Calculations on SmCoGa2 in Cmmm with r2SCAN (remark: metallic, and in good metals electrons carry most of the heat) yield a B/G ratio of 1.90, a longitudinal speed of sound of 4.53 km/s, a shear wave velocity of 2.52 km/s, a mean sound velocity v<sub>m</sub> of 2.81 km/s, a Debye temperature θ<sub>D</sub> of 316 K and a κ<sub>min</sub> of 0.76 W/m·K.

Calculations on RuV<sub>3</sub>Hf<sub>2</sub> in R-3m with r2SCAN (remark: metallic, and in good metals electrons carry most of the heat) yield a B/G ratio of 3.12, a longitudinal speed of sound of 5.03 km/s, a shear wave velocity of 2.39 km/s, a mean sound velocity v<sub>m</sub> of 2.68 km/s, a Debye temperature θ<sub>D</sub> of 317 K and a κ<sub>min</sub> of 0.86 W/m·K.

Calculations on AlRh<sub>4</sub>Fe<sub>2</sub>Mg in P4/mmm with r2SCAN (remark: metallic, and in good metals electrons carry most of the heat) yield a B/G ratio of 1.80, a longitudinal speed of sound of 6.22 km/s, a shear wave velocity of 3.51 km/s, a mean sound velocity v<sub>m</sub> of 3.91 km/s, a Debye temperature θ<sub>D</sub> of 488 K and a κ<sub>min</sub> of 1.3 W/m·K.

With r2SCAN, we obtain for Y3Au2In4 in C2/m (remark: metallic, and in good metals electrons carry most of the heat) a B/G ratio of 2.05, a longitudinal speed of sound of 3.80 km/s, a shear wave velocity of 2.07 km/s, a mean sound velocity v<sub>m</sub> of 2.31 km/s, a Debye temperature θ<sub>D</sub> of 238 K and a κ<sub>min</sub> of 0.53 W/m·K.

Calculations on C<sub>6</sub>H<sub>11</sub>N<sub>3</sub>O<sub>3</sub> in P2<sub>1</sub> with r²SCAN+rVV10 yield a B/G ratio of 2.45, a longitudinal speed of sound of 4.24 km/s, a shear wave velocity of 2.18 km/s, a mean sound velocity v<sub>m</sub> of 2.44 km/s, a Debye temperature θ<sub>D</sub> of 350 K and a κ<sub>min</sub> of 1.1 W/m·K.

Calculations on C<sub>18</sub>H<sub>18</sub>Cu<sub>3</sub>N<sub>18</sub>Na<sub>2</sub>O<sub>6</sub> in P-1 with r²SCAN+rVV10 yield a B/G ratio of 2.28, a longitudinal speed of sound of 3.41 km/s, a shear wave velocity of 1.79 km/s, a mean sound velocity v<sub>m</sub> of 2.01 km/s, a Debye temperature θ<sub>D</sub> of 271 K and a κ<sub>min</sub> of 0.80 W/m·K.

With r2SCAN, we obtain for GaFe<sub>3</sub>V in Cmcm (remark: metallic, and in good metals electrons carry most of the heat) a B/G ratio of 2.50, a longitudinal speed of sound of 5.42 km/s, a shear wave velocity of 2.77 km/s, a mean sound velocity v<sub>m</sub> of 3.10 km/s, a Debye temperature θ<sub>D</sub> of 399 K and a κ<sub>min</sub> of 1.1 W/m·K.

Calculations on Ba2Si in Pnma with r2SCAN yield a B/G ratio of 1.89, a longitudinal speed of sound of 3.08 km/s, a shear wave velocity of 1.72 km/s, a mean sound velocity v<sub>m</sub> of 1.91 km/s, a Debye temperature θ<sub>D</sub> of 168 K and a κ<sub>min</sub> of 0.32 W/m·K.

With r2SCAN, we obtain for GaCu<sub>2</sub>CaF<sub>8</sub> in C2/m a B/G ratio of 3.37, a longitudinal speed of sound of 4.91 km/s, a shear wave velocity of 2.26 km/s, a mean sound velocity v<sub>m</sub> of 2.55 km/s, a Debye temperature θ<sub>D</sub> of 325 K and a κ<sub>min</sub> of 0.96 W/m·K.

Calculations on WNb<sub>6</sub>Ta<sub>2</sub> in P-1 with r2SCAN (remark: metallic, and in good metals electrons carry most of the heat) yield a B/G ratio of 4.41, a longitudinal speed of sound of 4.68 km/s, a shear wave velocity of 1.95 km/s, a mean sound velocity v<sub>m</sub> of 2.21 km/s, a Debye temperature θ<sub>D</sub> of 252 K and a κ<sub>min</sub> of 0.70 W/m·K.

Calculations on HfZnN<sub>2</sub> in P3m1 with r2SCAN yield a B/G ratio of 2.14, a longitudinal speed of sound of 5.89 km/s, a shear wave velocity of 3.16 km/s, a mean sound velocity v<sub>m</sub> of 3.53 km/s, a Debye temperature θ<sub>D</sub> of 458 K and a κ<sub>min</sub> of 1.3 W/m·K.

With r2SCAN, we obtain for ZnNi<sub>3</sub>Mg<sub>2</sub> in P6<sub>3</sub>/mmc (remark: metallic, and in good metals electrons carry most of the heat) a B/G ratio of 2.45, a longitudinal speed of sound of 5.62 km/s, a shear wave velocity of 2.89 km/s, a mean sound velocity v<sub>m</sub> of 3.23 km/s, a Debye temperature θ<sub>D</sub> of 405 K and a κ<sub>min</sub> of 1.1 W/m·K.

Calculations on TiZrSe<sub>4</sub> in P2/m with r²SCAN+rVV10 yield a B/G ratio of 1.45, a longitudinal speed of sound of 3.64 km/s, a shear wave velocity of 2.18 km/s, a mean sound velocity v<sub>m</sub> of 2.41 km/s, a Debye temperature θ<sub>D</sub> of 249 K and a κ<sub>min</sub> of 0.54 W/m·K.

With r2SCAN, we obtain for MnBi<sub>2</sub>GeS<sub>6</sub> in R3 a B/G ratio of 3.22, a longitudinal speed of sound of 3.73 km/s, a shear wave velocity of 1.75 km/s, a mean sound velocity v<sub>m</sub> of 1.97 km/s, a Debye temperature θ<sub>D</sub> of 208 K and a κ<sub>min</sub> of 0.50 W/m·K.

Calculations on Co<sub>5</sub>Ca<sub>2</sub>B<sub>4</sub> in Fmmm with r2SCAN (remark: metallic, and in good metals electrons carry most of the heat) yield a B/G ratio of 1.66, a longitudinal speed of sound of 7.35 km/s, a shear wave velocity of 4.25 km/s, a mean sound velocity v<sub>m</sub> of 4.72 km/s, a Debye temperature θ<sub>D</sub> of 628 K and a κ<sub>min</sub> of 1.8 W/m·K.

With r2SCAN, we obtain for Zn<sub>2</sub>PdLa<sub>2</sub> in C2/m (remark: metallic, and in good metals electrons carry most of the heat) a B/G ratio of 3.97, a longitudinal speed of sound of 3.38 km/s, a shear wave velocity of 1.47 km/s, a mean sound velocity v<sub>m</sub> of 1.66 km/s, a Debye temperature θ<sub>D</sub> of 171 K and a κ<sub>min</sub> of 0.42 W/m·K.

Calculations on zinc-blende BeSe in F-43m with r2SCAN yield a B/G ratio of 1.40, a longitudinal speed of sound of 6.05 km/s, a shear wave velocity of 3.66 km/s, a mean sound velocity v<sub>m</sub> of 4.05 km/s, a Debye temperature θ<sub>D</sub> of 467 K and a κ<sub>min</sub> of 1.1 W/m·K.

Calculations on GaCo<sub>6</sub>Ti<sub>5</sub> in Immm with r2SCAN (remark: metallic, and in good metals electrons carry most of the heat) yield a B/G ratio of 1.73, a longitudinal speed of sound of 6.47 km/s, a shear wave velocity of 3.70 km/s, a mean sound velocity v<sub>m</sub> of 4.11 km/s, a Debye temperature θ<sub>D</sub> of 520 K and a κ<sub>min</sub> of 1.4 W/m·K.

With r2SCAN, we obtain for CaSeO<sub>4</sub> in I4<sub>1</sub>/amd a B/G ratio of 2.35, a longitudinal speed of sound of 5.70 km/s, a shear wave velocity of 2.97 km/s, a mean sound velocity v<sub>m</sub> of 3.32 km/s, a Debye temperature θ<sub>D</sub> of 413 K and a κ<sub>min</sub> of 1.1 W/m·K.

Calculations on Hf2Ni2Pd in P4/mbm with r2SCAN (remark: metallic, and in good metals electrons carry most of the heat) yield a B/G ratio of 2.73, a longitudinal speed of sound of 4.55 km/s, a shear wave velocity of 2.26 km/s, a mean sound velocity v<sub>m</sub> of 2.53 km/s, a Debye temperature θ<sub>D</sub> of 302 K and a κ<sub>min</sub> of 0.81 W/m·K.

With r2SCAN, we obtain for Mg3Ni20B6 in Fm-3m (remark: metallic, and in good metals electrons carry most of the heat) a B/G ratio of 2.23, a longitudinal speed of sound of 6.71 km/s, a shear wave velocity of 3.56 km/s, a mean sound velocity v<sub>m</sub> of 3.97 km/s, a Debye temperature θ<sub>D</sub> of 551 K and a κ<sub>min</sub> of 1.7 W/m·K.

Calculations on In<sub>3</sub>Y<sub>9</sub>C<sub>2</sub> in P-3m1 with r2SCAN (remark: metallic, and in good metals electrons carry most of the heat) yield a B/G ratio of 1.28, a longitudinal speed of sound of 4.98 km/s, a shear wave velocity of 3.08 km/s, a mean sound velocity v<sub>m</sub> of 3.40 km/s, a Debye temperature θ<sub>D</sub> of 344 K and a κ<sub>min</sub> of 0.72 W/m·K.

With r2SCAN, we obtain for GaPtCaSr in Amm2 (remark: metallic, and in good metals electrons carry most of the heat) a B/G ratio of 2.13, a longitudinal speed of sound of 3.23 km/s, a shear wave velocity of 1.74 km/s, a mean sound velocity v<sub>m</sub> of 1.94 km/s, a Debye temperature θ<sub>D</sub> of 192 K and a κ<sub>min</sub> of 0.41 W/m·K.

Calculations on InMgCa<sub>2</sub> in Cmcm with r2SCAN (remark: metallic, and in good metals electrons carry most of the heat) yield a B/G ratio of 1.44, a longitudinal speed of sound of 4.58 km/s, a shear wave velocity of 2.75 km/s, a mean sound velocity v<sub>m</sub> of 3.04 km/s, a Debye temperature θ<sub>D</sub> of 291 K and a κ<sub>min</sub> of 0.58 W/m·K.

With r²SCAN+rVV10, we obtain for BiZnBa<sub>2</sub>As in Cmc2<sub>1</sub> a B/G ratio of 1.94, a longitudinal speed of sound of 3.19 km/s, a shear wave velocity of 1.76 km/s, a mean sound velocity v<sub>m</sub> of 1.97 km/s, a Debye temperature θ<sub>D</sub> of 181 K and a κ<sub>min</sub> of 0.36 W/m·K.

Calculations on CaSr<sub>4</sub>Ba<sub>7</sub> in C2/m with r2SCAN (remark: metallic, and in good metals electrons carry most of the heat) yield a B/G ratio of 1.50, a longitudinal speed of sound of 2.47 km/s, a shear wave velocity of 1.47 km/s, a mean sound velocity v<sub>m</sub> of 1.62 km/s, a Debye temperature θ<sub>D</sub> of 123 K and a κ<sub>min</sub> of 0.19 W/m·K.

Calculations on Al<sub>7</sub>Au<sub>2</sub>Ba<sub>3</sub> in R-3m with r2SCAN (remark: metallic, and in good metals electrons carry most of the heat) yield a B/G ratio of 1.64, a longitudinal speed of sound of 4.14 km/s, a shear wave velocity of 2.40 km/s, a mean sound velocity v<sub>m</sub> of 2.66 km/s, a Debye temperature θ<sub>D</sub> of 276 K and a κ<sub>min</sub> of 0.60 W/m·K.

With r²SCAN+U, we obtain for NaV2O5 in Pmn21 a B/G ratio of 1.52, a longitudinal speed of sound of 5.54 km/s, a shear wave velocity of 3.28 km/s, a mean sound velocity v<sub>m</sub> of 3.63 km/s, a Debye temperature θ<sub>D</sub> of 469 K and a κ<sub>min</sub> of 1.3 W/m·K.

With r2SCAN, we obtain for TaHf<sub>3</sub>B<sub>4</sub> in Pm (remark: metallic, and in good metals electrons carry most of the heat) a B/G ratio of 1.19, a longitudinal speed of sound of 6.11 km/s, a shear wave velocity of 3.84 km/s, a mean sound velocity v<sub>m</sub> of 4.23 km/s, a Debye temperature θ<sub>D</sub> of 544 K and a κ<sub>min</sub> of 1.4 W/m·K.

Calculations on PtNiCo<sub>6</sub> in C2/m with r2SCAN (remark: metallic, and in good metals electrons carry most of the heat) yield a B/G ratio of 2.37, a longitudinal speed of sound of 5.49 km/s, a shear wave velocity of 2.85 km/s, a mean sound velocity v<sub>m</sub> of 3.19 km/s, a Debye temperature θ<sub>D</sub> of 422 K and a κ<sub>min</sub> of 1.2 W/m·K.

Calculations on V5CrGe2 in P-4m2 with r2SCAN (remark: metallic, and in good metals electrons carry most of the heat) yield a B/G ratio of 1.82, a longitudinal speed of sound of 6.49 km/s, a shear wave velocity of 3.66 km/s, a mean sound velocity v<sub>m</sub> of 4.07 km/s, a Debye temperature θ<sub>D</sub> of 514 K and a κ<sub>min</sub> of 1.4 W/m·K.

Calculations on GaZr<sub>2</sub>Sc in P4/mmm with r2SCAN (remark: metallic, and in good metals electrons carry most of the heat) yield a B/G ratio of 2.00, a longitudinal speed of sound of 4.87 km/s, a shear wave velocity of 2.67 km/s, a mean sound velocity v<sub>m</sub> of 2.97 km/s, a Debye temperature θ<sub>D</sub> of 324 K and a κ<sub>min</sub> of 0.76 W/m·K.